Computed values

Within r2SCAN, a Ga atom (neighbours O at 1.90, 1.90, 1.95, 1.95 and 1.96 Å; nearest metal Ga at 2.97 Å; 3.22 Å from the defect) at interstitial H (charge +1; as a hydroxyl; nearest metals Ga at 2.5 Å, Ga at 2.5 Å, Ga at 2.7 Å, Ga at 2.9 Å and Ga at 3.1 Å) in Ga$_2$O$_3$ in the amorphous state (remark: such values missed their lab check; a learned potential made the glass) is found to have a ⁷¹Ga quadrupole coupling C_Q (eQV_zz/h) of -6.5 MHz and an asymmetry η$_Q$ of the quadrupole coupling tensor of 0.48. A Ga atom (bonded to 4 O at 1.84 to 1.87 Å) in amorphous multicomponent oxide with In, Ga and Zn cations in a mole ratio of 2:3:1 (non-defective cell, melt-quench realization 4) was studied in HSE06 on r2SCAN geometries (remark: such values missed their lab check; a learned potential made the glass), where its ⁷¹Ga quadrupole coupling C_Q (eQV_zz/h) equals 8.2 MHz. A Ga atom (bonded to 5 O; 3.66 Å from the defect) at an O vacancy holding one H (charge -1; as H on metal; the missing O was bonded to 2 Ga and 2 Zn; nearest metals Ga at 1.6 Å, Zn at 1.7 Å, Zn at 2.0 Å, Ga at 2.5 Å and Zn at 3.4 Å) in amorphous InGaZnO$_4$ quenched at 3 K/ps was studied in LAK on r2SCAN geometries (remark: such values missed their lab check; a learned potential made the glass; it may ionize in a larger cell; metals trap two of the electrons, and in HSE06 such forms are almost never as stable as charge +1), where its ⁷¹Ga quadrupole coupling C_Q (eQV_zz/h) equals 5.9 MHz. A Ga atom (neighbours O at 1.88, 1.89 and 1.93 Å; H at 1.53 Å; nearest metal Ga at 2.87 Å; 1.53 Å from the defect) at an O vacancy holding one H (charge -1; as H on metal; the missing O was bonded to 3 Ga; nearest metals Ga at 1.7 Å, Ga at 1.7 Å, Ga at 1.7 Å, Ga at 3.5 Å and Ga at 3.7 Å) in amorphous In-Ga-Zn oxide (In:Ga:Zn = 1:4:1) was studied in r2SCAN (remark: such values missed their lab check; a learned potential made the glass; metals trap two of the electrons, and in HSE06 such forms are almost never as stable as charge +1), where its ⁷¹Ga quadrupole coupling C_Q (eQV_zz/h) equals -35.1 MHz and its asymmetry η$_Q$ of the quadrupole coupling tensor equals 0.26. Within r2SCAN, a Ga atom (bonded to 4 O and 1 H; to 4 O without the defect; 1.75 Å from the defect) at an O vacancy holding two H (charge 0; as two H on metals; the missing O was bonded to 3 Ga; nearest metals Ga at 1.7 Å, Ga at 1.9 Å, Ga at 2.3 Å, Ga at 3.3 Å and Ga at 3.4 Å) in amorphous gallium-zinc oxide (5:1 Ga:Zn) (remark: such values missed their lab check; a learned potential made the glass) is found to have a ⁷¹Ga quadrupole coupling C_Q (eQV_zz/h) of -18.6 MHz and an asymmetry η$_Q$ of the quadrupole coupling tensor of 0.38. Within r2SCAN, a Ga atom (bonded to 4 O; 3.44 Å from the defect) at interstitial H (charge -1; as a hydroxyl; nearest metals Ga at 2.5 Å, Ga at 2.6 Å, Zn at 2.6 Å, Zn at 2.9 Å and Zn at 3.4 Å) in amorphous gallium-zinc oxide (1:1 Ga:Zn) (remark: such values missed their lab check; a learned potential made the glass; metals trap two of the electrons; includes a lasting rearrangement of the glass) is found to have a ⁷¹Ga quadrupole coupling C_Q (eQV_zz/h) of 20.2 MHz and an asymmetry η$_Q$ of the quadrupole coupling tensor of 0.54. A Ga atom (bonded to 4 O at 1.77 to 1.94 Å) in amorphous In-Ga oxide (In:Ga = 1:2) (defect-free, quenched sample 4) was studied in HSE06 on r2SCAN geometries (remark: such values missed their lab check; a learned potential made the glass), where its ⁷¹Ga quadrupole coupling C_Q (eQV_zz/h) equals 23.4 MHz. Within LAK on r2SCAN geometries, a Ga atom (bonded to 5 O; 3.45 Å from the defect) at an O vacancy (charge +2; the missing O was bonded to 3 Ga; nearest metals Ga at 2.1 Å, Ga at 2.5 Å, Ga at 2.8 Å, Ga at 3.1 Å and Ga at 3.2 Å) in amorphous indium-gallium oxide (1:5 In:Ga) (remark: such values missed their lab check; a learned potential made the glass) is found to have a ⁷¹Ga quadrupole coupling C_Q (eQV_zz/h) of 24.9 MHz. A Ga atom (bonded to 4 O; to 5 O without the defect; 2.50 Å from the defect) at an O vacancy holding one H (charge +1; as H on metal; the missing O was bonded to 3 Ga; nearest metals Ga at 1.8 Å, Ga at 1.9 Å, Ga at 2.5 Å, Zn at 3.4 Å and Zn at 3.6 Å) in amorphous gallium-zinc oxide (1:2 Ga:Zn) was studied in r2SCAN (remark: such values missed their lab check; a learned potential made the glass; includes a lasting rearrangement of the glass; the sign means little, as η is near 1), where its ⁷¹Ga quadrupole coupling C_Q (eQV_zz/h) equals -20.0 MHz and its asymmetry η$_Q$ of the quadrupole coupling tensor equals 0.99. A Ga atom (bonded to 5 O at 1.84 to 2.00 Å) in amorphous Ga-Zn oxide (Ga:Zn = 2:1) (defect-free, quenched sample 8) was studied in HSE06 on r2SCAN geometries (remark: such values missed their lab check; a learned potential made the glass), where its ⁷¹Ga quadrupole coupling C_Q (eQV_zz/h) equals 15.4 MHz.